DFT results

When FeIr₂Al₄ (I4/mmm) is calculated with PBEsol+SOC, the calculated electronic band gap is 0.00 eV.
When C₁₈H₁₀Cl₂O₂Se₂ (P1̄) is calculated with r2SCAN+D3(BJ)-ATM, the calculated electronic band gap is 1.31 eV.
We ran optB88-vdW on Cs₂AuH₅ (I4mm) and found that its calculated electronic band gap is 1.38 eV.
We ran r2SCAN+rVV10 on CaPd₄O₈ (R3̄m) ((0001) biaxial strain, ε = +3%) and found that its calculated electronic band gap is 0.00 eV.
We ran evGW0@r2SCAN on Na₂ZnF₄ (I4/mmm) and found that its calculated electronic band gap is 8.86 eV.
When Cs₂PbClI₃ (Immm) is calculated with HSE06, the calculated electronic band gap is 2.59 eV.
We ran HSE06 on BeZn3S4 (P-43m) and found that its calculated electronic band gap is 3.96 eV.
When Pb₂SnCdTe₄ (R3m) (R3m-ordered, unlike-pair fraction 30%) is calculated with MS2, the calculated electronic band gap is 0.20 eV.
When PdTeO₃ (P2₁/m) is calculated with HSE06, the calculated electronic band gap is 2.01 eV.
When W₃Mo₂N₅ (Cm) ((001) biaxial strain, ε = +0.5%) is calculated with LDA, the calculated electronic band gap is 0.00 eV.
When Hf₃TiO₈ (Cmmm) (at the lattice parameters of Hf₃ZrO₈) is calculated with evGW0@r2SCAN, the calculated electronic band gap is 3.45 eV.
We ran mBEEF on Mo15Sn2Se19 (R-3c) and found that its calculated electronic band gap is 0.00 eV.
When Rb₂CaMgSb₂ (P4̄m2) (-1% [001] uniaxial strain) is calculated with HSE06, the calculated electronic band gap is 1.79 eV.
When TiTaNbMo₆ (P312) ((0001) biaxial strain, ε = +0.75%) is calculated with PBEsol, the calculated electronic band gap is 0.00 eV.
We ran HSE06 on Sc2CoAl (P4/mmm) (on the lattice of Sc2CoIn) and found that its calculated electronic band gap is 0.00 eV.
We ran HSE06+D3(BJ) on Hf₂Se₅S (Pm) and found that its calculated electronic band gap is 0.98 eV.